Computed values

| crystal | space group | theory | remark | energy of mixing from RbLi2BiCl6 and RbLi2BiBr6 in the R-3 structure [meV/atom] |
|---|---|---|---|---|
| BiBrCl5Li2Rb | No. 1 | LDA | doubtful: it includes the strain energy of another functional's geometry | -0.583 |